DFT results

formula  space group  case  method  remark  result
Zr3Au4Sn4  I-42m  temperature: 300  Boltzmann equation in r2SCAN  -  mean lattice thermal conductivity at 300 K by the Boltzmann equation in r2SCAN 6.41 W/(m K); lattice thermal conductivity in its worst direction at 300 K by the Boltzmann equation in r2SCAN 6.16 W/(m K); ratio of the best direction's lattice thermal conductivity to the worst's at 300 K by the Boltzmann equation in r2SCAN 1.06; mean width of the phonons, as a share of their frequency, at 300 K by the Boltzmann equation in r2SCAN 0.68 %; share of the lattice thermal conductivity that is tunnelling between modes at 300 K by the Boltzmann equation in r2SCAN 1.54 %
SrIr2As2  P3_221  temperature: 300  Boltzmann equation in r2SCAN+rVV10  -  mean lattice thermal conductivity at 300 K by the Boltzmann equation in r2SCAN 2.80 W/(m K); lattice thermal conductivity in its worst direction at 300 K by the Boltzmann equation in r2SCAN 2.14 W/(m K); ratio of the best direction's lattice thermal conductivity to the worst's at 300 K by the Boltzmann equation in r2SCAN 1.93; mean width of the phonons, as a share of their frequency, at 300 K by the Boltzmann equation in r2SCAN 1.25 %; share of the lattice thermal conductivity that is tunnelling between modes at 300 K by the Boltzmann equation in r2SCAN 4.60 %
ZnWN2  P63mc  temperature: 300  Boltzmann equation in r2SCAN  without scattering by electrons  mean lattice thermal conductivity at 300 K by the Boltzmann equation in r2SCAN 25.26 W/(m K); lattice thermal conductivity in its worst direction at 300 K by the Boltzmann equation in r2SCAN 12.08 W/(m K); ratio of the best direction's lattice thermal conductivity to the worst's at 300 K by the Boltzmann equation in r2SCAN 2.63